{"formula": "hydroxylated (111) surface of bixbyite-type In₂O₃ with a bridging OH coverage of 3.4 nm⁻²", "case": "surface In atom (bonded to 5 O, and to O of the adsorbate; 1.4 Å below the adsorbate-free surface's top heavy atom; one of 2 alike) beside the adsorbed product of the step OH* + CF3COOH → O2CCF3* + H2O, coverage 0.56 per nm²", "xc": "HSE06 ΔSCF on r2SCAN+rVV10 geometries", "remark": "its lab check passed, but had no case like this; the product may have lower forms", "In 3d5/2 binding energy shift relative to the substrate peak [eV]": 0.21}